Computed values

When O2W (P21/c) is measured, the formation enthalpy is -570 kJ/mol (298 K). According to rev-vdW-DF2, rutile O2W has an enthalpy of formation of -2.05 eV/atom. According to r²SCAN, CrCo8 (I4/mmm) (remark: doubtful) has a density of states within about 0.2 eV of the Fermi energy of 0.797 states/eV per atom, a spin polarization P close to the Fermi level of -41.81 % and a largest single-site spin moment (m_max) of 1.738 Bohr magnetons. At the GGA-PBEsol level, Sn3Ge2C7 (P3m1) shows an enthalpy of formation of 0.99 eV/atom. At the r²SCAN level, GaN2Sb (R-3m, #166) shows a calculated density of 7.375 g/cm^3, a nearest-neighbor distance averaged over all atoms of 2.254 angstrom, an a of 3.244 angstrom, a c-axis lattice parameter of 16.27 angstrom and an average distance from the Sb site to its 6 nearest neighbors of 2.448 angstrom.